tetragonal ordered Hf<sub>0.75</sub>Ti<sub>0.25</sub>S<sub>2</sub> [#115] | SevenNet-l3i5 (machine-learned potential) | ΔE<sub>f</sub> -1.22 eV/atom
tetragonal Ni<sub>6</sub>SiSe<sub>2</sub> [#107] | r²SCAN+rVV10 (remark: doubtful: it includes the strain energy of another functional's geometry) | ΔE<sub>f</sub> -0.34 eV/atom